Computed values

| Formula | Symmetry | Case | Functional | Remark | Result |
|---|---|---|---|---|---|
| silicon (100) surface in the 2×1 reconstruction with one fluorine atom bonded to each dimer atom | - | C atom (in C6H16NSi; bonded to H, N and 2 C; one of 2 alike) of reacted SiH3(NiPr2) (split into C6H16FNSi (with F from the slab, with no bond to the surface) and H (on Si)), coverage 0.85 per nm² | PBEsol ΔSCF on r2SCAN+rVV10 geometries | its lab check passed, but had no case like this; other products may be lower | C 1s core-level binding energy (CLBE, from the surface's pre-adsorption vacuum level, aligned to one measured peak) 291.33 eV |
| Si$_2$Cl$_6$* → 2SiCl$_3$* step on Si-terminated NiSi$_2$(111) + 15.6 Si/nm² | - | 1.15 nm² cell | harmonic transition-state theory on r2SCAN+rVV10//rev-vdW-DF2 | the same calculation in rev-vdW-DF2 missed its lab check on clean surfaces' barriers; a lower path, on which other bonds change too, may exist; only an estimate, as no saddle converged; may be too fast, as any rise to the separated fragments isn't counted; further bonds break past the saddle | 200 °C forward rate constant, log10(k/s⁻¹) -13.8; 300 °C forward rate constant, log10(k/s⁻¹) -8.8; 400 °C forward rate constant, log10(k/s⁻¹) -5.2; log10 of the probability of reaction per surface impingement from the gas at 300 °C -22.1 |
| gaseous Ni(EtCp)F | - | name: (ethylcyclopentadienyl)fluoronickel | G0W0@ωB97X-D3(BJ)//ωB97X-D3(BJ) | not checked against measurements | IE of occupied level 7, numbered from the top with degenerate levels merged 11.1 eV; IE of occupied level 8, numbered from the top with degenerate levels merged 12.0 eV; IE of occupied level 9, numbered from the top with degenerate levels merged 12.0 eV; IE of occupied level 10, numbered from the top with degenerate levels merged 12.0 eV; IE of occupied level 11, numbered from the top with degenerate levels merged 12.3 eV; IE of occupied level 12, numbered from the top with degenerate levels merged 12.3 eV |
| polar orthorhombic (Pca21) HfO$_2$ with Mg on 3.12% of the cation sites and Mo on 3.12% of the cation sites | - | stress-free, one quasi-random Hf30MgMoO64 cell | DFT (r2SCAN) | not checked against measurements | mean high-frequency relative permittivity 4.81 |
| initially bare cubic TaN(100), then modified (N replaced by 3 Cl: 1.3 per nm²) | - | recoil ejection of Cl from the surface, kick along the outward normal to the Cl atom, which has 1 Cl-Ta bond to the surface and is outermost, 0.77 nm² cell at 0 K | PBEsol on r2SCAN geometries | not checked against measurements | energy cost of removing a neutral chlorine atom with all atomic positions fixed 4.59 eV |
| GaN | - | lithium interstitial neighboring iron incorporated on the gallium sublattice, charge 0, spin 2, about Cs symmetry, nucleus: Li with 3 N at 1.89 to 1.98 Å, 1 Fe at 2.33 Å and 5 Ga at 2.34 to 2.45 Å, part of the defect, 2.33 Å from the atom with the most spin | PBEsol on HSE06 geometries | - | isotropic hyperfine constant a(⁷Li) -0.40 MHz; dipolar HFCC A$_{dip}$ of ⁷Li (A∥ = A$_{iso}$ + 2A_dip) 1.90 MHz; ⁷Li quadrupolar coupling constant C$_Q$ -0.26 MHz; Voronoi spin population of the atom 0.001 electrons |
| Zn$_2$SnO$_4$ (P$_{4122}$) with 25% of the Sn sites occupied by Sb (3.1×10²¹ cm⁻³) | - | periodic array of neutral dopants, at the undoped r2SCAN lattice, no spin-orbit coupling | DFT (r2SCAN) | not checked against measurements | number of conduction electrons per impurity atom 1 |
| WSi$_2$ | I4/mmm, tetragonal | carbon interstitial, under 1 bar each of CH4 and H2, if no compound forms | DFT (r2SCAN) | not checked against measurements | log10 of the carbon solubility (atoms per host atom) at 100 °C -71.6; log10 of the carbon solubility (atoms per host atom) at 400 °C -37.2; log10 of the carbon solubility (atoms per host atom) at 800 °C -21.0 |
| amorphous 3:1:1 indium-gallium-zinc oxide | - | O atom (bonded to 2 In, 1 Ga and 1 Zn at 1.97 to 2.35 Å), defect-free, quenched sample 6 | LAK on r2SCAN geometries | such values missed their lab check; a learned potential made the glass | NQCC C_Q for ¹⁷O -3.95 MHz |
| dissociation of adsorbed CH$_3$CH$_2$I into adsorbed CH$_2$CH$_2$I and H on PF$_3$-precovered Ru(0001) (2.9 PF$_3$ per nm²) | - | 1.02 nm² cell | harmonic transition-state theory on r2SCAN+rVV10//rev-vdW-DF2 | the same calculation in rev-vdW-DF2 missed its lab check on clean surfaces' barriers | 200 °C forward rate constant, log10(k/s⁻¹) 4.4; 300 °C forward rate constant, log10(k/s⁻¹) 5.7; 400 °C forward rate constant, log10(k/s⁻¹) 6.7 |
| AlI adsorbed on Al/Co-terminated CoAl(110) precovered with 5.5 P per nm² | - | 0.91 nm² cell | r2SCAN+rVV10//rev-vdW-DF2 | the same calculation in rev-vdW-DF2 missed its lab check on clean surfaces; the energy of spin polarization is rev-vdW-DF2's; the program warned about an electronic state; the slab's lower magnetic state isn't used | E$_{ads}$ (negative if bound) -3.46 eV; adsorption energy relative to that on the clean surface (positive = destabilized) 0.15 eV |
| bixbyite Sc$_2$O$_3$ | - | nitrogen incorporated on the oxygen sublattice, net spin 1 μB at charge +4 and 2 μB at charge +3, in a metastable form at charge +3 | hybrid DFT (HSE06) | it has rearranged away from the named sites; one charge is never the lowest (negative U); a lower electronic state was found; such energies were too low in their lab check | classical (Franck-Condon) emission energy for radiative electron capture at charge +4 1.19 eV; E$_{opt}$ (vertical), electron photoionization to the conduction band from charge +3 3.51 eV; vertical emission energy for recombination of a valence band hole with the defect in charge state +3 2.20 eV; vertical excitation energy from the VBM to the defect level, initial charge state +4 4.52 eV |
| clean β-Si$_3$N$_4$(0001) surface | - | N atom (bonded to N, and to N and Si of the surface) of intact adsorbed N2O, coverage 0.67 per nm² | r2SCAN ΔSCF on r2SCAN+rVV10 geometries | not checked against measurements; the surface is metastable, as it has a lower form | nitrogen 1s binding energy shift excluding final-state relaxation (measured from N bonded to one neighbouring N in N$_2$O vapour) 2.08 eV |
| AlN(111) | F$\bar{4}$3m, cubic | 20.2 Å slab, with a stepped cut in a cell of 6.18 × 6.18 Å at 60°, on one of the slab's two faces, for the Al atom 0.15 Å below the outermost atom | DFT (r2SCAN) | may depend on the slab's thickness | partial charge from Bader analysis 2.37 e; shortest Al-N interatomic distance 1.794 Å |
| amorphous 3:2:1 indium-gallium-zinc oxide | - | O atom (bonded to 1 In, 1 Ga and 1 Zn; 2.71 Å from the defect) at an O vacancy (charge 0; the missing O was bonded to 1 In, 2 Ga and 1 Zn; nearest metals In at 1.6 Å, Ga at 1.6 Å, Ga at 2.7 Å, Zn at 3.1 Å and Ga at 3.2 Å) | LAK on r2SCAN geometries | such values missed their lab check; a learned potential made the glass; the structure isn't a minimum in HSE06 | NQCC C_Q for ¹⁷O 5.39 MHz |
| zircon-type HfSiO$_4$ | - | hydrogen interstitial neighboring aluminum incorporated on the silicon sublattice, in its lowest form at each charge | HSEsol | the pair may not be bound; not checked against measurements | (0/2-) CTL above the VBM 5.37 eV; pressure coefficient of the (0/-2) transition level relative to the valence band maximum 10 meV/GPa; shift per unit pressure of the (0/-2) trap depth measured from the conduction band edge, E$_C$ − E$_T$ 12 meV/GPa |